- 3-layer MoS2 with AbA BaB AbA stacking, stacking notation starts at the bottom, capitals mark anions: r2SCAN+rVV10 unit-cell parameter frozen at the single-layer value 3.171 Å
- a 5-layer stack of WS2 in AbA BcB AbA BaB AcA stacking, sites lettered from the bottom, anions in capitals: rev-vdW-DF2 (remark: not checked against measurements) unit-cell parameter frozen at the single-layer value 3.170 Å, interlayer E_bind (per interface) 22.62 meV/Å^2, electrostatic potential of the top vacuum region relative to the bottom one -61.0 mV, out-of-plane 2D polarization (positive upward) -0.540 pC/m